Calculated properties

Crystal, Space group, Method, Result
tetragonal LaOF, -, HSE06, computed band gap 6.41 eV
LuCs3F6, "Fm-3m, no. 225", WC, V/N 23.4 Å^3/atom